Computed values

1. amorphous SiO₂ with a surface OH density of 4.1 nm⁻², band of the O-C stretch of CH3 bonded to O (mixed with the Si-O stretch of O bonded to C and Si; 3 modes per cell) at the reacting site after the step O-H* + Si(nPr)(OMe)3 → O-Si(OMe)3* + C3H8, cell covering 1.5 square nanometres: r2SCAN+rVV10 (remark: such values missed their lab check in r2SCAN+rVV10; one small patch, and a learned potential made the glass; the product may have lower forms) harmonic wavenumber of the band's lowest mode 1066 cm-1, harmonic wavenumber of the band's highest mode 1111 cm-1, harmonic wavenumber (as seen by a field normal to the surface) 1085 cm-1, harmonic wavenumber (as seen by a field parallel to the surface) 1091 cm-1
2. otherwise hydrogen-terminated Si(110) surface, band of the bend of SiH bonded to three Si (4 modes per cell) beside the reacting site before the step Ga(CH3)3(g) → Ga(CH3)2* + CH3* (at two bonded surface atoms (bare Si and bare Si)), cell covering 1.3 square nanometres: r2SCAN+rVV10 harmonic wavenumber of the band's lowest mode 589 cm-1, harmonic wavenumber of the band's highest mode 649 cm-1
3. clean α-Al₂O₃(0001) surface, band of the rock of CH3 bonded to Si (the higher in wavenumber of 2 such; 2 modes per cell) at the reacting site after the step SiMe2(NMe2)2 → SiMe2(NMe2)* + NMe2*, cell covering 1.4 square nanometres: r2SCAN+rVV10 (remark: such values missed their lab check in r2SCAN+rVV10; other bonds also changed, which the equation doesn't show; the product may have lower forms) harmonic wavenumber of the band's lowest mode 860 cm-1, harmonic wavenumber of the band's highest mode 874 cm-1, harmonic wavenumber (as seen by a field normal to the surface) 860 cm-1, harmonic wavenumber (as seen by a field parallel to the surface) 868 cm-1
4. β-Si3N4(0001) with 6.0 NH2 and 6.0 NH per nm², band of the symmetric N-H stretch of weakly hydrogen-bonded NH2 bonded to Si (5 modes per cell) at the reacting site after the step N-H* + MoF6 → N-MoF5* + HF, 1.5 nm² cell: r2SCAN+rVV10 (remark: such values missed their lab check in r2SCAN+rVV10; other bonds also changed, which the equation doesn't show; the product may have lower forms) harmonic wavenumber of the band's lowest mode 3472 cm-1, harmonic wavenumber of the band's highest mode 3542 cm-1, harmonic wavenumber (as seen by a field normal to the surface) 3499 cm-1, harmonic wavenumber (as seen by a field parallel to the surface) 3518 cm-1